## Hf-site Zn near the a-HfO2/a-InGa3Zn2O8 interface, interface 1, depth 1.0 Å into a-HfO2, 5 oxygen neighbors
TASK results
remark: one site in one model; involves a charge at which the stack's own anions bond to each other; the same calculation in HSE06 missed its lab check
effective correlation energy U (charge 0): 0.84 eV

## interstitial C near the interface of nitrided SiO2 on the polar faces of 4H-SiC, 5.4 Å into the 4H-SiC from interface 2, the C face, (000-1), of 4H-SiC against nitrided SiO2, bonded to 1 C + 2 Si at charge +2, bonded to 4 Si at charge -2
TASK results
remark: one site in one model; the same calculation in HSE06 missed its lab check
effective correlation energy U (charge +1): 0.66 eV
effective correlation energy U (charge 0): 1.20 eV

## a-InGaZnO4:O_i, site hosting a peroxide anion at net defect charge 0, cation–O distances 1.88 Å (Ga) and 2.07 Å (Zn) for one atom, 2.00 and 2.22 Å (both Zn) for the other
HSE06 (relaxed in HSE06) results
remark: a learned potential made the glass; not checked against measurements, and a related check on crystals missed; one site in one model; includes a lasting rearrangement of the glass; a lower form of another sort isn't counted
effective correlation energy U: -0.60 eV

## In vacancy near the Al2O3/cation-terminated In0.5Ga0.5As(001) interface, (2 As, 3 O)-coordinated site in In0.5Ga0.5As, d = 0.3 Å from interface 2, lower cation-terminated (001) face in contact with Al2O3
TASK results
remark: one site in one model; the defect moves or rebonds away from this site; includes a wider rearrangement of the stack; not converged with the cell's size; the same calculation in HSE06 missed its lab check
effective correlation energy U (charge +1): 1.96 eV
effective correlation energy U (charge 0): -1.18 eV

## Ge monovacancy near the interface between SiO2 and Ge(001), 0.8 Å into the Ge from interface 1, at a site bonded to 2 Ge + 2 O
r2SCAN results
remark: one site in one model; a nearby site is lower; a lower state of another sort isn't counted; includes a wider rearrangement of the stack; the carrier is trapped on other atoms nearby; not converged with the cell's size; the same calculation in HSE06 missed its lab check
effective correlation energy U (charge -1): 0.30 eV

## C interstitial near the Al2O3/4H-SiC(0001) interface, 4.4 Å into 4H-SiC from interface 1 (Si-face (0001), Al2O3/4H-SiC), 1 C + 2 Si bonds at q = +2, 1 C + 3 Si bonds at q = -2
HISS results
remark: one site in one model; the same calculation in HSE06 missed its lab check
effective correlation energy U (charge +1): 0.72 eV
effective correlation energy U (charge 0): 0.90 eV
effective correlation energy U (charge -1): 0.52 eV

## interstitial H near the interface of amorphous Al2O3 on SnO(001), 0.0 Å into SnO from interface 1, bonded to 1 O in charge state +1 and to 1 Sn in charge state -1
HISS results
remark: one site in one model; includes a wider rearrangement of the stack; the H stays a proton, with its electrons on the stack's own atoms; the same calculation in HSE06 missed its lab check
effective correlation energy U (charge 0): -0.75 eV

## an N vacancy near the interface of SiO2 on Si3N4 (model 2), 2.2 Å into the amorphous Si3N4 from interface 2, at a site bonded to 3 Si
TASK results
remark: one site in one model; the same calculation in HSE06 missed its lab check
effective correlation energy U (charge 0): -0.38 eV
effective correlation energy U (charge -1): 2.11 eV